DFT results

- a single Mg adatom on Zr(0001): PBEsol shortest distance to an Zr atom at the most stable adsorption site 3.04 Å, height above the topmost atom of the clean surface at the most stable adsorption site 2.35 Å, magnitude of the adatom's Hirshfeld magnetic moment (spin only) at the lowest-energy site 0.00 μ_B
- bare GaSb(110), etch step (*Br)(*SbH)GaBr2 → the surface without it + GaBr3(g) (GaBr3 leaving; once the site has reacted with 3 HBr), 1.58 nm² cell: HSE06-D3(BJ)//r²SCAN+rVV10 (remark: not checked against measurements; no saddle was found) activation energy 1.80 eV
- amorphous In-Zn mixed oxide with a molar In-to-Zn ratio of 1:5, O atom (bonded to 4 Zn; 3.59 Å from the defect) at interstitial H (charge +1; as a hydroxyl; nearest metals Zn at 2.4 Å, Zn at 2.6 Å, Zn at 2.6 Å, Zn at 2.8 Å and Zn at 2.9 Å): r²SCAN (remark: not checked against measurements; a learned potential made the glass; includes a lasting rearrangement of the glass; without the cell's charged background, about 0.2 eV higher per unit of positive charge; with the core hole its sign may differ) initial-state chemical shift of the O 1s binding energy from its mean in the defect-free film 0.22 eV, initial-state O 1s core-level shift (CLS) from the same atom's binding energy in the pristine structure -0.01 eV
- monoclinic HfO2 (P21/c), Ti on Hf's site next to interstitial N, net spin 0 μB at charge +1 and 1 μB at charge 0, in a metastable form at charge 0: r²SCAN (remark: one charge is never the lowest (negative U); the host also self-traps holes; such values missed their lab check) emission FWHM at 0 K for hole capture in charge state 0 0.52 eV
- diffusion of the pair of substitutional S and a vacancy on Al sites along the Σ5 (310)[001] symmetric tilt grain boundary in CsCl-type RuAl: RPBE (remark: not checked against measurements; the defect's lowest form includes an antisite, and might come apart; not relaxed in its magnetic state; a lower path may exist) migration barrier along the easiest direction, referenced to bulk -1.26 eV, migration barrier in the easiest direction minus the bulk's, plus the segregation energy -3.53 eV
- 4H-silicon carbide, gallium substitutional on silicon complexed with a chlorine substitutional on carbon, 4H polytype, -1 charge state, spin-1/2, both on h sites (C and Si), roughly C1 symmetry: PBEsol on HSE06 geometries total spin-up minus spin-down population of the C atoms 0.34 electrons, total spin-up minus spin-down population of the Cl atoms 0.02 electrons, total spin-up minus spin-down population of the Ga atoms 0.00 electrons, total spin-up minus spin-down population of the Si atoms 0.64 electrons
- the reaction AlH3* → AlH2* + H* on Al/Cu-terminated θ-CuAl2(101): optB88-vdW//rev-vdW-DF2 (remark: the same calculation in rev-vdW-DF2 missed its lab check) activation energy (Ea) relative to the adsorbed reactant state 0.25 eV, Ea,app (from the gas-phase reactant) -1.30 eV
- amorphous Ga-Zn oxide (Ga:Zn = 2:1), Zn atom (bonded to 4 O; 3.82 Å from the defect) at interstitial H (charge -1; as H on metal; nearest metals Ga at 1.6 Å, Ga at 2.0 Å, Ga at 2.5 Å, Ga at 3.1 Å and Zn at 3.4 Å): HSE06 on r²SCAN geometries (remark: such values missed their lab check; a learned potential made the glass; usually not the lowest form at this charge) C_Q(⁶⁷Zn) -13.8 MHz